{"compound": "Zr", "space_group": "P63/mmc", "system": "in shear on (0001) along [2-1-10], other stresses relaxed", "method": "r2SCAN", "true shear stress at a shear strain of 17.5% [GPa]": 3.69, "true shear stress at a shear strain of 19.2% [GPa]": 3.59, "true shear stress at a shear strain of 21% [GPa]": 3.37}
{"compound": "cobalt", "space_group": "P6_3/mmc, no. 194", "system": "(0001)[1-100] shear at a constant hydrostatic pressure of 8 GPa, other stress components relaxed, stress and strain relative to the hydrostatic state", "method": "PBEsol", "true shear stress at a shear strain of 1.4% [GPa]": 1.73, "true shear stress at a shear strain of 3.5% [GPa]": 4.25, "true shear stress at a shear strain of 7% [GPa]": 7.75, "true shear stress at a shear strain of 8.8% [GPa]": 8.74, "true shear stress at a shear strain of 9.6% [GPa]": 8.86, "true shear stress at a shear strain of 10.5% [GPa]": 8.70}
{"compound": "platinum cobalt oxide", "space_group": "R-3m, no. 166", "system": "delafossite structure, in shear on (0001) along [0-110], other stresses relaxed", "method": "r2SCAN", "remark": "run without spin, though a magnetic state lies lower at the highest stress", "true shear stress at a shear strain of 1.4% [GPa]": 1.19, "true shear stress at a shear strain of 3.5% [GPa]": 3.00, "true shear stress at a shear strain of 7% [GPa]": 6.09, "true shear stress at a shear strain of 10.5% [GPa]": 9.34, "true shear stress at a shear strain of 14% [GPa]": 12.8, "true shear stress at a shear strain of 17.5% [GPa]": 16.5}
{"compound": "sodium chloride", "space_group": "Fm-3m, no. 225", "system": "(110)[1-10] shear loading, all other σ_ij = 0", "method": "RPBE", "true shear stress at a shear strain of 1.4% [GPa]": 0.17, "true shear stress at a shear strain of 3.5% [GPa]": 0.43, "true shear stress at a shear strain of 7% [GPa]": 0.81, "true shear stress at a shear strain of 10.5% [GPa]": 1.12, "true shear stress at a shear strain of 14% [GPa]": 1.33}